r²SCAN+rVV10 gives 3R-Ta₂CS₂(0001) (space group R3̄m, #166) (terminated by S over Ta) an E_vac − E_F of 5.58 eV.
r²SCAN+rVV10 predicts that a random alloy of Ca4Bi1.467Sb0.533O (space group I4/mmm) has a mixing energy of 0.4 meV per atom, a regular-solution interaction parameter of 0.007 eV per shared site, a density of 5.02 g/cm^3 and a V/V_Vegard − 1 of 0.0 %.
HSE06 predicts that the (100) surface of columbite-type MgV2O6 (space group Pbcn) (ending in O over V, from the bulk band edges) has an IP of 8.83 eV.
r2SCAN predicts that the (1 0 0) surface plane of MgAlO(PO₄) (space group P2₁/c, #14) (terminated by Mg over O, from the bulk band edges) has an IP of 7.51 eV.
HSE06 gives the Fᵢ–Mo_In center in bixbyite In₂O₃ (remark: F_i can rearrange into a lower defect) a pair binding energy for Fermi level at the conduction band minimum (isolated defects minus complex) of 0.71 eV and a pair binding energy for neutral pair from neutral constituents (isolated defects minus complex) of 2.33 eV.
r2SCAN gives a random alloy of Zr₂Se₀.₂₅S₀.₇₅ (space group Pnnm, #58) a volume of 19.1 Å3/atom.
HSE06 predicts that C on Al's site next to a vacancy of Al in alpha-Al2O3 (space group R-3c) (remark: shallow levels aren't counted) has a highest stable charge state of 3 e.
r2SCAN gives SrZn₂As₂(101̄2) (space group P3̄m1, #164) (terminated by As over Zn) an azimuthally averaged tensile surface stress of 0.2 N/m.